DFT results

amorphous InGaZnO4 of low density (5.53 g/cm³), Zn atom (bonded to 4 O at 1.89 to 2.08 Å), defect-free, quenched sample 7 by r2SCAN with semicore states (remark: such values missed their lab check; a learned potential made the glass) => quadrupole coupling C_Q of ⁶⁷Zn 22.2 MHz